Calculated properties

r2SCAN+rVV10 run on Na11BiSn4O16 (No. 3) finished: ρ = 5.10 g/cc, signed distance to the hull of all other phases (positive above) = 38 meV/atom
r2SCAN run on Mg2ZnSeS2 (No. 36) finished: ρ = 3.13 g/cc, signed distance to the hull of all other phases (positive above) = 36 meV/atom, cohesive energy = 3.59 eV/atom
r2SCAN+U run on SrMnGa2O6 (No. 15) finished: ρ = 4.87 g/cc, signed distance to the hull of all other phases (positive above) = 22 meV/atom
r2SCAN+rVV10 run on ZnRh2SnO6 (No. 12) finished: ρ = 7.07 g/cc, signed distance to the hull of all other phases (positive above) = 48 meV/atom
r2SCAN run on BaY2SnSe6 (No. 58) finished: ρ = 5.20 g/cc, signed distance to the hull of all other phases (positive above) = 139 meV/atom, cohesive energy = 4.48 eV/atom
r2SCAN+rVV10 run on ordered InSb0.5As0.5 (No. 115) finished: ρ = 5.65 g/cc, signed distance to the hull of all other phases (positive above) = 23 meV/atom, cohesive energy = 3.05 eV/atom, Fermi-level density of states = 0.00 per eV per atom
r2SCAN run on CoSnSi2 (P-1) finished: ρ = 5.74 g/cc, signed distance to the hull of all other phases (positive above) = 72 meV/atom, cohesive energy = 4.56 eV/atom, Fermi-level density of states = 0.31 per eV per atom
r2SCAN+rVV10 run on gallium monoxide (No. 84) finished: ρ = 4.32 g/cc, signed distance to the hull of all other phases (positive above) = 54 meV/atom, cohesive energy = 4.68 eV/atom
r2SCAN+U run on MnPdF4 (No. 148) finished: ρ = 5.34 g/cc, signed distance to the hull of all other phases (positive above) = 22 meV/atom
r2SCAN run on Rh2Si3Bi (P1) finished: ρ = 7.68 g/cc, signed distance to the hull of all other phases (positive above) = 63 meV/atom, cohesive energy = 5.04 eV/atom, Fermi-level density of states = 0.19 per eV per atom
r2SCAN+U run on V6O11 (No. 2) finished: ρ = 4.65 g/cc, signed distance to the hull of all other phases (positive above) = -1 meV/atom
r2SCAN+U run on MnV4O5 (No. 12) finished: ρ = 5.51 g/cc, signed distance to the hull of all other phases (positive above) = 33 meV/atom
r2SCAN run on Ga2N (C2221) finished: ρ = 6.02 g/cc, signed distance to the hull of all other phases (positive above) = 31 meV/atom, cohesive energy = 3.89 eV/atom, Fermi-level density of states = 0.08 per eV per atom
r2SCAN run on dibarium ferrite (No. 1) finished: ρ = 5.68 g/cc, signed distance to the hull of all other phases (positive above) = 15 meV/atom, cohesive energy = 5.40 eV/atom
r2SCAN run on Al4O5 (P-1) finished: ρ = 3.60 g/cc, signed distance to the hull of all other phases (positive above) = 72 meV/atom, cohesive energy = 6.17 eV/atom, Fermi-level density of states = 0.02 per eV per atom
r2SCAN run on YIn3O3 (No. 143) finished: ρ = 6.36 g/cc, signed distance to the hull of all other phases (positive above) = 50 meV/atom, cohesive energy = 4.83 eV/atom, Fermi-level density of states = 0.13 per eV per atom
r2SCAN+D4 run on bismuth zinc titanate (No. 8) finished: ρ = 6.43 g/cc
r2SCAN run on CrIrSi2 (No. 33) finished: ρ = 9.13 g/cc, signed distance to the hull of all other phases (positive above) = 61 meV/atom, cohesive energy = 5.47 eV/atom, Fermi-level density of states = 0.39 per eV per atom
r2SCAN+U run on Cu2NiO3 (No. 15) finished: ρ = 6.69 g/cc, signed distance to the hull of all other phases (positive above) = 57 meV/atom
r2SCAN run on Fe9Sn (No. 2) finished: ρ = 8.23 g/cc, signed distance to the hull of all other phases (positive above) = 27 meV/atom, cohesive energy = 4.50 eV/atom, Fermi-level density of states = 0.60 per eV per atom
r2SCAN run on Fe2Rh (No. 164) finished: ρ = 9.16 g/cc, signed distance to the hull of all other phases (positive above) = 100 meV/atom, cohesive energy = 5.02 eV/atom, Fermi-level density of states = 0.54 per eV per atom
r2SCAN run on brezinaite (Cr3S4) finished: ρ = 4.03 g/cc, signed distance to the hull of all other phases (positive above) = -11 meV/atom, cohesive energy = 4.20 eV/atom, Fermi-level density of states = 0.19 per eV per atom; vs experimental value: density = 4.12 g/cm³ (brezinaite, X-ray density)
r2SCAN+rVV10 run on TbSn3Bi5 (No. 156) finished: ρ = 8.39 g/cc, signed distance to the hull of all other phases (positive above) = 23 meV/atom, Fermi-level density of states = 0.10 per eV per atom
r2SCAN run on RhPS (No. 29) finished: ρ = 6.06 g/cc, signed distance to the hull of all other phases (positive above) = -215 meV/atom, cohesive energy = 4.80 eV/atom; vs experimental value: RhPS (pyrite type): density = 6.14 g/cm³ (298 K, X-ray density)
optB86b-vdW run on ordered As2Se1.5S1.5 (No. 157) finished: ρ = 4.10 g/cc, signed distance to the hull of all other phases (positive above) = 42 meV/atom; vs experimental value: As2Se1.5S1.5 (amorphous): density = 3.92 g/cm³
r2SCAN run on Ba2ZnPdO4 (No. 15) finished: ρ = 6.46 g/cc, signed distance to the hull of all other phases (positive above) = 54 meV/atom, cohesive energy = 4.61 eV/atom
r2SCAN run on Ti7Ge (C2/m) finished: ρ = 4.99 g/cc, signed distance to the hull of all other phases (positive above) = 73 meV/atom, cohesive energy = 4.76 eV/atom, Fermi-level density of states = 0.75 per eV per atom
r2SCAN+U run on FeCrO3 (No. 62) finished: ρ = 4.80 g/cc, signed distance to the hull of all other phases (positive above) = 39 meV/atom; vs experimental value: FeCrO3 (R-3c): density = 5 g/cm³
r2SCAN run on CaV4CoInSi (No. 51) finished: ρ = 5.38 g/cc, signed distance to the hull of all other phases (positive above) = 60 meV/atom, cohesive energy = 4.45 eV/atom, Fermi-level density of states = 0.77 per eV per atom
r2SCAN run on Mn3IrCu8Te2 (No. 166) finished: ρ = 7.15 g/cc, signed distance to the hull of all other phases (positive above) = 264 meV/atom, cohesive energy = 3.73 eV/atom, Fermi-level density of states = 0.17 per eV per atom
r2SCAN run on Au7Sn2C (No. 2) finished: ρ = 14.31 g/cc, signed distance to the hull of all other phases (positive above) = 40 meV/atom, cohesive energy = 3.82 eV/atom, Fermi-level density of states = 0.29 per eV per atom
r2SCAN run on Fe2OsAl (No. 131) finished: ρ = 10.56 g/cc, signed distance to the hull of all other phases (positive above) = 51 meV/atom, cohesive energy = 5.45 eV/atom, Fermi-level density of states = 0.45 per eV per atom